Computed values

When Al3Ga2BSb6 (Cm) is calculated with HSE, the calculated energy gap is 0.6 eV.
We ran GGA-PBEsol on FeGeOS (P212121) and found that its lowest zone-centre optic mode frequency (negative when imaginary) is 65.76 cm^-1.
When the neutral Si_Mn defect in Mn4YLaSi4 (P4/mmm) (30-atom cell, from the pure elements) is calculated with GGA-PBEsol, the ΔEf is 0.4 eV.
We ran r²SCAN on the neutral Va_Ir defect (site 3 of 4) in Ir4Ta3ZrSi4 (Pm) (24-atom cell) and found that its N(E) within ~0.4 eV of EF is 0.403 states/eV per atom.
When Bi2Sc2Sr2S (I4/mmm) is calculated with PET-MAD-S 1.6 (machine-learned potential), the mean atomic volume is 30 A^3/atom.
We ran r²SCAN on Ga6PAs5 (C2) and found that its mean atomic volume is 22 A^3/atom.
When a MgBa2H6(111) slab (Fm-3m) (13.8 Å film) is calculated with rev-vdW-DF2, the CBM depth below vacuum is 1.5 eV.
When a Ga5Ti2(100) slab (P4/mbm) (18.1 Å film) is calculated with r²SCAN, the N(E) within ~0.2 eV of EF is 0.676 states/eV per atom.
When the neutral Co_i defect in Co4SrO8 (R-3m) (26-atom cell) is calculated with r2SCAN+rVV10, the N(E) within ~0.4 eV of EF is 0.378 states/eV per atom, the spin polarisation of the electronic states near the Fermi level is -59.85 %, the cell spin magnetic moment is 5 μB and the largest local spin magnetic moment μ_spin is 2.441 μB.
We ran PBEsol+DMFT on AgFeSc2 (P4/mmm) and found that its max. long-lived d moment (PM state) is 0.167 μB, its max. instantaneous d moment is 1.678 μB and its effective mass enhancement is 1.123.
We ran r2SCANh on the S_O defect (3-fold site) in HfZn2O4 (C2/m) (1 in 20) and found that its calculated largest gap near EF is 4.016 eV and its calculated gap between the highest occupied and lowest unoccupied levels is 4.016 eV.
We ran r²SCAN on MgGeN2 (P21/c) and found that its hole eff. mass (directional harmonic avg.) is 1.032 m_e.
We ran r2SCAN+SOC on a CuSrP(11-20) slab (P-6m2) (18.2 Å film) and found that its N(E) within ~0.2 eV of EF is 0.106 states/eV per atom.
When PuNa2Cl6 (C2/m) is calculated with r²SCAN (remark: doubtful: the run may have ended in a false, metastable or unconverged electronic or spin state), the effective mass of electrons is 6.85 m_e.
When an Ag2SiTe3(010) slab (Cmc21) (7.6 Å film) is calculated with mTASK, the VBM depth below vacuum is 5.2 eV.
When Cu3AsSe4 (I-42m) is calculated with PBEsol+D3+SOC (remark: doubtful: the average over energy may be far from the value at the Fermi level itself, and can even change the other way), the N(E) within ~0.4 eV of EF is 0.377 states/eV per atom.